According to r²SCAN, Zr on the Ti site in B11 TiAg in P4/nmm (site fraction 1/16) has an a-axis lattice constant of 2.913 angstrom, a lattice parameter c of 8.174 angstrom, an average distance from the dopant site to its 12 nearest neighbors of 2.931 angstrom and a relative change in volume per atom of 1.212 %.
According to r²SCAN, Cl on the Te site (next to 2 Cd and 2 Zn) in tetragonal Cd2Zn2SeTe3 in P-4m2 (site fraction 1/12) has an a-axis lattice constant of 4.360 angstrom, a lattice parameter c of 12.63 angstrom, an average distance from the dopant site to its 4 nearest neighbors of 2.722 angstrom and a relative change in volume per atom of -0.424 %.